Calculated properties

compound, symmetry, experiment, theory, remark, bulk modulus B [GPa]
trigonal SrAg2Se2, "P-3m1, trigonal", -, DFT (PBEsol), -, 57
LaFeCoP2, I-4m2, -, r2SCAN meta-GGA, -, 135
InP, P42/mnm, InP (F-43m): bulk modulus 72.47 GPa, PET-OMAD-S (machine-learned potential), -, 60
Cd3HgZn2Te6, P3m1, -, Stillinger-Weber (force field), -, 47
orthorhombic Rb2K2Sr3CaP4, "Fmm2, orthorhombic", -, MACE-MPA-0+D3(BJ) (machine-learned potential), -, 25
tetragonal Ba2ZrSnO6, "I4/m, tetragonal", -, DFT (PBEsol), -, 159
tetragonal K2CdZrO4, "I-4, tetragonal", -, DFT (PBEsol), -, 39
Rb2KTeH, P4/mmm, -, PET-OMat-S (machine-learned potential), -, 14
GaAlBAs3, P3m1, -, DFT (PBEsol), -, 82
rhombohedral Na2HfTeO6, "R-3, rhombohedral", -, DFT (PBEsol), -, 140
rhombohedral Ga7P3As4, "R3m, rhombohedral", -, DFT (PBEsol), -, 76
ScFeB2O6, R-3, -, DFT (PBEsol), not the ground state, 178
W8SiGe3, P422, -, HSE06 hybrid DFT, -, 283
Na4LiI5, Immm, -, PET-OMat-S (machine-learned potential), -, 16
monoclinic Zr6Al2GaC3, "C2/m, monoclinic", -, PET-OMAD-S (machine-learned potential), -, 114
orthorhombic NiO2F, "C222_1, orthorhombic", -, PET-OMat-S (machine-learned potential), -, 66
tetragonal ScAsO4, "I4_1/a, tetragonal", -, Hartree-Fock, -, 180
tetragonal Ti2NbN3, "I4/mmm, tetragonal", -, r2SCAN meta-GGA, -, 304
orthorhombic Ge2As2O, "Cmc2_1, orthorhombic", -, SevenNet-l3i5 (machine-learned potential), -, 18
WMnAl, I4mm, -, HISS, -, 229
monoclinic Na4HClBr2, "P2/m, monoclinic", -, SevenNet-0 (machine-learned potential), -, 25
tetragonal Fe3Cu4Ga, "P4/mmm, tetragonal", -, DFT (PBEsol), -, 170
orthorhombic Sr2MgP2, "Cmc2_1, orthorhombic", -, PET-MAD-S 1.6 (machine-learned potential), -, 45
tetragonal LiHg2BSe4, "I-4, tetragonal", -, MACE-MPA-0 (machine-learned potential), -, 44